{"formula": "2H-WTe2", "case": "Au_W, 1 in 8", "xc": "rVV10", "remark": "doubtful: the moment doesn't fit the electron count, so bands are partly filled on this k-mesh", "total spin moment ms of the cell [μ_B]": 0.777, "maximum local spin moment [μ_B]": 0.452}
{"formula": "ScAlTiO5", "sg": "Cmc2_1, No. 36", "case": "P_O (site 1 of 5), 1 in 30", "xc": "PBEsol", "total spin moment ms of the cell [μ_B]": 1, "maximum local spin moment [μ_B]": 0.501}
{"formula": "Hf2TiGeO8", "sg": "P2/m, No. 10", "case": "Va_O^{0} (next to 1 Hf and 2 Ti), 24-atom cell", "xc": "r²SCAN", "total spin moment ms of the cell [μ_B]": 2, "maximum local spin moment [μ_B]": 0.483}
{"formula": "SrCuSF", "sg": "P4/nmm, No. 129", "case": "Bi_S, 1 in 8", "xc": "DSH", "remark": "doubtful", "total spin moment ms of the cell [μ_B]": 1}
{"formula": "spinel Mg2SiO4", "case": "Zn_Si, 1 in 8", "xc": "PBEsol+D3(BJ)", "total spin moment ms of the cell [μ_B]": 2, "maximum local spin moment [μ_B]": 0.296}
{"formula": "eulytite (Bi4Si3O12)", "case": "Be_Si, 1 in 6", "xc": "r²SCAN", "total spin moment ms of the cell [μ_B]": 2, "maximum local spin moment [μ_B]": 0.147}
{"formula": "NaBeP", "sg": "P-6m2, No. 187", "case": "Al_Be, 12.5% Al", "xc": "LDA", "remark": "doubtful", "total spin moment ms of the cell [μ_B]": 0.330, "maximum local spin moment [μ_B]": 0.021}
{"formula": "FeGe3", "sg": "P-1, No. 2", "case": "Va_Ge^{0} (site 2 of 3), 32-atom cell", "xc": "PBEsol", "remark": "doubtful", "total spin moment ms of the cell [μ_B]": 0.170, "maximum local spin moment [μ_B]": 0.025}
{"formula": "YSc2In3N6", "sg": "P4/mmm", "case": "neutral Sc vacancy, 48-atom cell", "xc": "r2SCAN+rVV10", "remark": "doubtful: the moment doesn't fit the electron count, so bands are partly filled on this k-mesh", "total spin moment ms of the cell [μ_B]": 2.552, "maximum local spin moment [μ_B]": 0.233}
{"formula": "B1 ZnO", "case": "substitutional vanadium impurity at the Zn site, 12.5% V", "xc": "r2SCANh", "total spin moment ms of the cell [μ_B]": 2.996, "maximum local spin moment [μ_B]": 2.636}
{"formula": "chalcopyrite CuAlS2", "sg": "I-42d, No. 122", "case": "Mo_Al, 1 in 8", "xc": "PBEsol", "total spin moment ms of the cell [μ_B]": 1, "maximum local spin moment [μ_B]": 0.592}
{"formula": "NbMoSeTe3", "sg": "P3m1", "case": "Sb substituting for Nb, 1 in 4", "xc": "HSE12", "total spin moment ms of the cell [μ_B]": 0.000, "maximum local spin moment [μ_B]": 0.000}
{"formula": "Ba2GeAs2", "sg": "P21/c", "case": "Si substituting for As (site 2 of 2), 1 in 16", "xc": "PBEsol", "remark": "doubtful: the moment doesn't fit the electron count, so bands are partly filled on this k-mesh", "total spin moment ms of the cell [μ_B]": 0.803, "maximum local spin moment [μ_B]": 0.104}
{"formula": "MgSnFeF6", "sg": "C2", "case": "neutral F vacancy (site 1 of 3), 27-atom cell", "xc": "PBEsol", "total spin moment ms of the cell [μ_B]": 11, "maximum local spin moment [μ_B]": 3.445}
{"formula": "L12 Pd3Sn", "case": "Mo_Sn, 1 in 8", "xc": "r2SCAN-L", "remark": "doubtful: the moment doesn't fit the electron count, so bands are partly filled on this k-mesh", "total spin moment ms of the cell [μ_B]": 1.851, "maximum local spin moment [μ_B]": 1.352}
{"formula": "SrBi2O4", "sg": "C2/m, No. 12", "case": "Cd_Bi (site 1 of 2), 1 in 8", "xc": "SCAN+rVV10", "total spin moment ms of the cell [μ_B]": 1, "maximum local spin moment [μ_B]": 0.508}